Computed values

WC run on ordered Ti1.5Zr1.5Au (R32) (remark: doubtful: it includes the strain energy of another functional's geometry) finished: ΔHf = -0.37 eV/atom
vdW-DF2 run on K4ZnSb2 (R-3m) finished: K0 = 12 GPa
PET-OMat-S (machine-learned potential) run on Al3PAs2 (Imm2), (001)-plane biaxial strain: +1.5% finished: E_strain = 3.480 meV per atom, mean in-plane stress σ∥ (positive = tensile) = 1.626 GPa
HSE06 run on ordered Mg0.5Cd0.5S (R3m), uniaxially strained by +0.5% along [0001] finished: computed band gap = 2.95 eV
r²SCAN run on LaCu2AsP (I4mm) finished: ab-plane electron-phonon resistivity at 300 K = 43.77 μΩ·cm, 300 K lattice-scattering resistivity along c = 23.71 μΩ·cm, electron-phonon mass enhancement parameter λ = 0.495, average distance an electron travels between collisions at 300 K = 5.512 nm
rVV10 run on Ti2WMoS2Se6 (Pmm2) finished: ΔHf = -0.78 eV/atom
SG4 run on ordered ZrTe0.75Se0.25 (C2) finished: K0 = 114 GPa
HSE06 run on LaCuBi2 (P4/nmm) finished: ΔHf = -0.71 eV/atom